Cr1 Se2 V1(101̄0) (P3̄m1), film thickness 6.3 Å | vdW-DF-cx (remark: not the ground state) | magnetic moment per atom 0.95 μB per atom
Al1 Cu1 H4(100) (Cmmm), film thickness 8.8 Å | PBE+D3(BJ) | electron work function 4.21 eV
HgZn3TeSe3 (Cm) | DFT (r2SCAN) | ρ 6.133 g/cm3 | ⟨d_NN⟩ 2.512 Å | cell parameter a 15.42 Å | lattice constant b 4.163 Å | lattice constant c 7.232 Å | conventional unit cell angle β 117.4 deg
B2 Co1 Fe1(010) (Pmc2₁), film thickness 7.8 Å | SevenNet-l3i5 (machine-learned potential) | surface energy γ 2.67 J/m^2
Ba1 Br12 Cs8 Pb1 (R3̄) | revPBE (remark: doubtful: it includes the strain energy of another functional's geometry) | enthalpy of mixing ΔH_mix from the R3̄c end members Cs₄PbBr₆ and Cs₄BaBr₆ 0.184 meV/atom
Ba2BiTaO6 (R-3), K substituting for Ba, 1 in 6 | DFT (LDA) (remark: doubtful) | total magnetization of the cell 0.002 Bohr magnetons | largest atomic spin magnetic moment 0.000 Bohr magnetons
Cl1 I1 Li2(112̄0) (R3̄m), film thickness 4.0 Å | DFT (PBE) | surface energy γ 0.06 J/m^2
Ge1 O8 Si1 Sn2 (Cmm2), substitutional Sb impurity at the Sn site (site 2 of 2), substitution level 1/4 | MACE-MPA-0 (machine-learned potential) | ΔE_sub 1.22 eV